Q: What does HSE06 ΔSCF on r²SCAN geometries give for Hf_Cd in cadmium telluride (charge +2, atom: Te with 1 Hf at 2.75 Å and 3 Cd at 2.98 to 2.99 Å, 2.8 Å from the defect) (remark: such values missed their lab check, which had only other elements)?
A: The Te 3d core-level binding energy shift from the defect-free crystal is 0.86 eV.